DFT results

At the optB88-vdW//rev-vdW-DF2 level, the surface reaction (CH3)2NNH2* → N(CH3)2* + NH2* on Ir(111) precovered with 1.9 (EtCp)/nm² (surface cell area 1.61 nm²) (remark: the same calculation in rev-vdW-DF2 missed its lab check on clean surfaces' barriers) shows an ETS − EIS, with the adsorbed reactant as initial state of 0.20 eV.

At the PBEsol on r2SCAN+rVV10 geometries level, a shorted metal-ferroelectric-metal structure of Pca2_1 Hf0.5Zr0.5O2(001) with N-terminated MoN(0001) as top and bottom electrodes (film thickness 8 cation planes, chemically ordered alloy, NiAs-structured MoN strained in-plane to match the film, atomically sharp interfaces, single-domain state, P measured from cubic fluorite) (remark: the same calculation in HSE06 missed its lab check; the electrode is strained by up to 8.1%; an electrode reconstructed) shows an EF − EV at the interface that the polarisation points towards of 1.24 eV.

At the DFT-PBEsol level, the clean GaN(10-10) surface with an adsorbed Nb_5 cluster (most stable configuration found, no reaction with the surface) (remark: the same calculation in r2SCAN+rVV10 missed its lab check; a larger cell may hold a lower, longer shape; the program warned about an electronic state) shows a cluster binding energy per atom with respect to atoms in vacuum (> 0 if bound) of 6.09 eV.

According to ωB97X-D3(BJ), the prereaction complex for gas-phase formation of Sc(CH3CH2O)Br2 and HBr from ScBr3 and CH3CH2OH by protonolysis (spin multiplicity 1) has a separation of the hydrogen and bromine atoms between which the reaction forms a bond of 3.06 Å and a H-Br MBO (bond formed on reaction) of 0.00.

According to HSE06 at r2SCAN's lattice, Cl on C's site next to Sc on Si's site in 4H-SiC in P63mc (4H polytype, charge -2, C1 symmetry, atom: the defect's Cl, with 3 Si and 1 Sc as neighbours) has a highest single-atom vibrational wavenumber with all other atoms frozen of 364 cm⁻¹.

At the RPBE on r2SCAN geometries level, Mg on Mo's site in MoC in P-6m2 (remark: not checked against measurements) shows a Mg impurity formation energy, referenced to bulk Mg and bulk Mo of 3.44 eV.

According to DFT-r2SCAN, wurtzite AlN with Mg on 16.7% of the cation sites and Zr on 16.7% of the cation sites ((0001) film at +1% biaxial strain, one quasi-random Al32Mg8Zr8N48 cell, uniform polarization reversal through the layered hexagonal structure) (remark: the same calculation in r2SCAN+rVV10 missed its lab check; real films switch at far lower fields) has an intrinsic coercive field from max. dE/dP along the path, forward switching of 20.6 MV/cm and a homogeneous-switching coercive field from the path's steepest slope, backward of 20.0 MV/cm.

At the r2SCAN+rVV10 level, the reaction Hf(C2H5)* + 3 F* → Hf vacancy + HfF3(C2H5)(g) at a top Hf atom (originally bonded to 6 F) on amorphous HfOF2 (1.39 nm² cell) (remark: not checked against measurements; a state may be metastable; one site of one small amorphous model) shows an energy required for desorption of the etch product of 2.90 eV.

At the DFT-HSE06 level, the F_O–Ge_Y complex in cubic O3Y2 (charge -1, spin 1/2, on the Y site with 6 O at a mean 2.28 Å, about C1 symmetry, nucleus: O with 1 Ge at 1.92 Å and 3 Y at 2.26 to 2.42 Å, 1.92 Å from the atom with the most spin) shows an isotropic part of the ¹⁷O hyperfine tensor of -4.34 MHz, a ¹⁷O anisotropic hfi parameter (A∥ − a)/2 of -6.93 MHz, a CQ(¹⁷O) of -3.13 MHz, a η of 0.20, a net unpaired spin inside the atomic Voronoi polyhedron of 0.050 electrons and an atomic s spin population ρs (PAW sphere) of 0.001 electrons.

At the LAK on r2SCAN geometries level, a Ga atom (neighbours O at 1.82, 1.82 and 1.86 Å; H at 1.58 Å; nearest metal In at 2.90 Å; 1.58 Å from the defect) at an O vacancy holding two H (charge 0; as two H on metals; the missing O was bonded to 2 In and 1 Ga; nearest metals Ga at 2.0 Å, In at 2.0 Å, In at 2.2 Å, Ga at 3.2 Å and Ga at 3.4 Å) in amorphous multicomponent oxide with In, Ga and Zn cations in a mole ratio of 3:2:1 (remark: such values missed their lab check; a learned potential made the glass) shows a ⁷¹Ga quadrupole coupling constant (C_Q) of -4.7 MHz and a quadrupole asymmetry parameter η of 0.64.

At the r2SCAN with half a core hole level, an O atom (neighbours Ga at 1.89 Å (which has 4 O), Ga at 1.93 Å (4 O), Ga at 2.07 Å (4 O); 3.15 Å from the defect) at an O vacancy (charge +2; the missing O was bonded to 2 Ga and 2 Zn; nearest metals Ga at 2.2 Å, Ga at 2.4 Å, Zn at 2.5 Å, Zn at 2.8 Å and Ga at 3.4 Å) in amorphous Ga-Zn-O with Ga:Zn = 5:1 (1 eV broadening, energies calibrated against the measured ZnO peak) (remark: not checked against measurements; a learned potential made the glass) shows an absolute height of the 1st of 2 peaks in the oxygen K-edge absorption spectrum of 1.20 Mb and an oxygen K-edge photoabsorption cross section at peak 2 of 2 of 1.14 Mb.

According to TASK on r2SCAN geometries, anatase TiO2 (I41/amd) with Ta on 1.56% of the Ti sites (4.6×10²⁰ cm⁻³) (periodic array of neutral dopants, at the undoped r2SCAN lattice, no spin-orbit coupling) (remark: the same calculation in HSE06 missed its lab check) has an optical mass for the same number of electrons added to the frozen bands of the undoped host of 0.811 m_e and an unscreened intraband plasma energy ħω_p of the dopant-free host with the Fermi level rigidly shifted to the same electron density of 0.881 eV.

According to harmonic transition-state theory on optB88-vdW//rev-vdW-DF2, the reaction HI* → H* + I* on Si-terminated MnP-type RhSi(011) (axes b < a < c) precovered with 8.8 I per nm² (surface cell area 1.58 nm²) (remark: the same calculation in rev-vdW-DF2 missed its lab check on clean surfaces' barriers; the barrier may be too high, as the path starts above the reactants' lowest state; the barrier may be too low, as DFT didn't follow the whole path) has a log10(kf/s⁻¹) at 200 °C of 0.8, a log10(kf/s⁻¹) at 300 °C of 2.7, a log10(kf/s⁻¹) at 400 °C of 4.0 and a log10 of the unblocked reaction probability per gas-surface encounter at 300 °C (no blocking by the layer) of -8.8.

According to DFT-r2SCAN, the Ar–vacancy complex in Ta in Im-3m (Ar adjacent to 9 Ta) has a net Bader charge of argon of -0.36 e and a QTAIM atomic basin volume of Ar of 15.7 Å^3.

According to ωB97M-V//ωB97X-D3(BJ), the gas-phase abstraction Mo((CH3)3CN)2Cl2 + H → Mo(CH3C(CH2)(CH3)N)((CH3)3CN)Cl2 + H2 has an Eckart κ(T) for the highest transition state at T = 100 °C of 3.5, an Eckart κ(T) for the highest transition state at T = 200 °C of 2.1, an Eckart κ(T) for the highest transition state at T = 300 °C of 1.7 and an Eckart κ(T) for the highest transition state at T = 400 °C of 1.5.

According to HSE06 on r2SCAN geometries, a Ga atom (bonded to 4 O; 3.76 Å from the defect) at two interstitial H from a split H2 (charge 0; as one H on metal and a hydroxyl; the metals nearest to either H are Zn at 1.9 Å, In at 1.9 Å, Ga at 2.4 Å, In at 2.5 Å and Zn at 3.2 Å) in low-density a-InGaZnO4 model with ρ = 4.75 g·cm⁻³ (remark: such values missed their lab check; a learned potential made the glass; the sign means little, as η is near 1) has a ⁷¹Ga quadrupole coupling constant (C_Q) of -16.1 MHz.

According to ωB97M-V/SMD//B3LYP-D4, the second transition state in the aqueous cleavage of the Si-Si bond of Si(OH)F-Si on an edge of a ten-atom cage cut from silicon and capped with H, as on a (100) face (a cluster model of silicon) by water (helped by NH3) (3 further explicit waters, etchant at 1 mol/L, associative path; at this point: Si-Si breaks) has a Wiberg bond index of the Si–Si bond to the leaving group of 0.34, a central Si atomic charge (IAO) of 1.45 e and an IAO partial charge of the leaving silicon atom of -0.33 e.

At the HSE06 on r2SCAN geometries level, an O atom (bonded to 3 Ga; 2.48 Å from the defect) at an O vacancy holding one H (charge +1; as H on metal; the missing O was bonded to 3 Ga; nearest metals Ga at 1.9 Å, Ga at 2.1 Å, Ga at 2.1 Å, Ga at 3.0 Å and Ga at 3.2 Å) in amorphous Ga2O3 (remark: such values missed their lab check; a learned potential made the glass) shows a ¹⁷O NMR quadrupolar coupling parameter C_Q of 4.61 MHz.

At the DFT-r2SCAN level, the V_Si–F complex in CoSi2 in Fm-3m (fluorine with 1 Si and 2 Co in its coordination shell) (remark: not checked against measurements) shows a vacancy trapping energy of interstitial fluorine neglecting zero-point energy (positive when trapping is favorable) of 1.14 eV and an Eb of interstitial F to the vacancy (with ZPE, Eb > 0 for attraction) of 1.13 eV.

According to DFT-HSE06, Ir_i in α-Al2O3 (charge -2, spin 1/2, about C1 symmetry, nucleus: Ir with 4 Al at 2.21 to 2.53 Å and 4 O at 2.28 to 2.51 Å, part of the defect and with the most spin) (remark: transition-metal guests' couplings missed their lab check; a lower, rearranged state exists; much of the isotropic part may be the PAW potential's error; the PAW potential made test molecules' isotropic parts too large; the orbital term is left out, and may be large; the isotropic part lacks core polarization; in a test radical the isotropic part was over 25% off the all-electron value) has an isotropic hyperfine constant a_iso of iridium-193 of 533 MHz.

According to RPBE ΔSCF on r2SCAN+rVV10 geometries, an O atom (bonded to Mo) of intact adsorbed MoO2Cl2 on bare Pt(111) (coverage 0.94 per nm²) (remark: its lab check passed, but had no case like this; partly dissociated, with a bond stretched by over 18%) has an O 1s binding energy (referenced to the Fermi level, calibrated to one measured line) of 529.57 eV.

According to DFT-r2SCAN, B_i in Hf in P63/mmc (ground-state configuration, B adjacent to 6 Hf) has a net Bader charge of boron of -2.15 e and a QTAIM atomic basin volume of B of 14.8 Å^3.

According to harmonic transition-state theory on rev-vdW-DF2, the reaction Al(CH3)2(Cp)* → Al(CH3)(Cp)* + CH3* on Al-terminated θ-CuAl2(001) (remark: this method missed its lab check on barriers; an adsorbate's ring lies on the surface, and has nearly left its metal) has a log10(kf/s⁻¹) at 200 °C of 11.6, a log10(kf/s⁻¹) at 300 °C of 11.9 and a log10(kf/s⁻¹) at 400 °C of 12.1.

At the r2SCAN+rVV10 level, the reaction O-SnI3* + H2O → O-SnI2(OH)* + HI (co-reactant's ligand exchange; following O-H* + SnI4 → O-SnI3* + HI; the grafted Sn is bonded to one O and one OH of the surface) on hydroxylated rutile SnO2(110), with 4.7 terminal OH and 4.7 bridging OH per nm² (1.29 nm² supercell) (remark: sensitive to the slab's thickness; the saddle may be that of another motion) shows a saddle-point distance R(H···I) of the bond formed in the reaction of 1.62 Å, a saddle-point distance R(Sn···O) of the bond formed in the reaction of 1.97 Å, a saddle-point distance R(O···H) of the bond broken in the reaction of 3.24 Å and a saddle-point distance R(Sn···I) of the bond broken in the reaction of 5.19 Å.